aqueous [Ce(C5H7NO4)(H2O)5]⁺, square antiprismatic, doublet, ligand bound by 1 amine N and 2 carboxyl O; ligand, in any protonation state: L-glutamate | B3LYP-D4/C-PCM with 12 explicit outer waters | mean bond length from Ce to the ligand's carboxyl O 2.443 Å | mean bond length from Ce to the ligand's amine N 2.691 Å | mean bond length from Ce to water 2.594 Å | number of hydrogen bonds donated to the outer waters 10 | number of hydrogen bonds accepted from the outer waters 6